DFT results

Ga<sub>2</sub>AlNAs<sub>2</sub> in Cm by LDA -> mean atomic volume 17.8 Å³ per atom